Zn4SSe3 in Amm2, Te substituting for S, 16.7% Te by HSE06 => lattice constant a 4.002 Å, lattice constant b 8.006 Å, lattice constant c 11.32 Å, mean distance from the doped site to its 4 nearest neighbours 2.616 Å, change in volume per atom 1.548 %
LaNiRhSn2 in P4/nmm by r2SCAN => lattice constant a 4.451 Å, lattice constant c 10.53 Å
NiAs-type STi, Zr substituting for Ti, substituted fraction x = 1/18 by r2SCAN => lattice constant a 3.278 Å, lattice constant c 6.455 Å, mean distance from the doped site to its 6 nearest neighbours 2.547 Å, change in volume per atom 1.277 %
rhombohedral AlBiO3 in No. 161, Rh substituting for Bi, substituted fraction x = 1/8 by r2SCAN => lattice constant a 5.339 Å, lattice constant c 13.30 Å, mean distance from the doped site to its 6 nearest neighbours 2.176 Å, change in volume per atom -1.296 %
Zr5Ge3 in P63/mcm, Si substituting for Ge, 1 in 12 by r2SCAN => lattice constant a 8.074 Å, lattice constant c 5.616 Å, mean distance from the doped site to its 11 nearest neighbours 2.943 Å, change in volume per atom -0.237 %
tetragonal ordered Sc0.8Al0.2N in No. 87 by r2SCAN => lattice constant a 6.989 Å, lattice constant c 4.460 Å
tetragonal Au3PdZr2 in No. 99 by r2SCAN => lattice constant a 3.552 Å, lattice constant c 8.709 Å
tetragonal BLa2Pd4Rh2 in No. 123, Pt substituting for Pd (13-fold site), substituted fraction x = 1/16 by r2SCAN => lattice constant a 4.279 Å, lattice constant c 8.328 Å, mean distance from the doped site to its nearest neighbour 2.128 Å, change in volume per atom 0.082 %
ZrMo2VS8 in Pmm2, Te substituting for S (next to 2 Mo and 1 V), 1 in 16 by r2SCAN+D3(BJ) => lattice constant a 3.275 Å, lattice constant b 12.31 Å, lattice constant c 5.740 Å, mean distance from the doped site to its 3 nearest neighbours 2.710 Å, change in volume per atom 3.028 %
Ir4Cu3O12 in Im-3, Mn substituting for Cu, 1 in 6 by r2SCAN => lattice constant a 7.384 Å, mean distance from the doped site to its 4 nearest neighbours 1.890 Å, change in volume per atom 0.958 %
MgZnSSe in Cm, Li substituting for Zn (site 1 of 3), 1 in 9 by r2SCAN => lattice constant a 14.90 Å, lattice constant b 3.983 Å, lattice constant c 9.557 Å, mean distance from the doped site to its 4 nearest neighbours 2.479 Å, change in volume per atom 0.014 %
monoclinic AgInSe3Zn in No. 8, Cd substituting for In, substituted fraction x = 1/6 by r2SCAN => lattice constant a 13.95 Å, lattice constant b 4.114 Å, lattice constant c 6.055 Å, mean distance from the doped site to its 4 nearest neighbours 2.637 Å, change in volume per atom -0.288 %
hexagonal Cu4Hf3Si2 in No. 189, Ag substituting for Cu (12-fold site), substituted fraction x = 1/12 by r2SCAN => lattice constant a 6.296 Å, lattice constant c 3.966 Å, mean distance from the doped site to its 12 nearest neighbours 2.802 Å, change in volume per atom 1.453 %
tetragonal Cu2MgS4Si in No. 121, Sb substituting for Si, substituted fraction x = 1/4 by r2SCAN => lattice constant a 5.425 Å, lattice constant c 10.45 Å, mean distance from the doped site to its 4 nearest neighbours 2.516 Å, change in volume per atom 3.499 %
hexagonal Fe3SiV2 in No. 194, Nb substituting for vanadium, substituted fraction x = 1/12 by PBEsol => lattice constant a 4.643 Å, lattice constant c 7.460 Å, mean distance from the doped site to its 16 nearest neighbours 2.765 Å, change in volume per atom 0.970 %
rhombohedral AlCoIrTa in No. 160 by r2SCAN => lattice constant a 4.328 Å, lattice constant c 10.59 Å
Ti4Fe3Pd in P4/mmm, Mn substituting for Fe (site 1 of 3), 1 in 12 by r2SCAN (remark: doubtful) => lattice constant a 4.314 Å, lattice constant c 6.100 Å, mean distance from the doped site to its 8 nearest neighbours 2.650 Å, change in volume per atom 1.194 %
tetragonal Ga5IrU in No. 123 by r2SCAN => lattice constant a 4.310 Å, lattice constant c 6.678 Å [observed: a = 4.317, c = 6.745 Å (HoCoGa5 type, diffraction)]
tetragonal SiZr2 in No. 140, Cr substituting for Zr, 25% Cr substitution by r2SCAN => lattice constant a 6.477 Å, lattice constant c 5.214 Å, mean distance from the doped site to its 15 nearest neighbours 3.144 Å, change in volume per atom -6.035 %
high-pressure cubic F2Pd, In substituting for Pd, substituted fraction x = 1/8 by r2SCAN => lattice constant a 5.350 Å, mean distance from the doped site to its 6 nearest neighbours 2.094 Å, change in volume per atom 3.267 %
Ba3Au, (11-20) film, about 14 Å thick by PBEsol => lattice constant a 7.963 Å, lattice constant b 11.35 Å, mean distance to the nearest neighbour 3.455 Å, height between the outermost atoms 11.60 Å
tetragonal Cr2P2Sr in No. 139, Zr substituting for Sr, substituted fraction x = 1/5 by PBEsol => lattice constant a 3.713 Å, lattice constant c 11.73 Å, mean distance from the doped site to its 8 nearest neighbours 3.006 Å, change in volume per atom -5.213 %
tetragonal CoTi4Zn3 in No. 123 by r2SCAN => lattice constant a 3.053 Å, lattice constant c 12.53 Å
orthorhombic CSi13 in No. 44, P substituting for Si (site 3 of 7), 3.85% P substitution by r2SCAN => lattice constant a 3.757 Å, lattice constant b 26.27 Å, lattice constant c 5.214 Å, mean distance from the doped site to its nearest neighbour 1.872 Å, change in volume per atom -0.835 %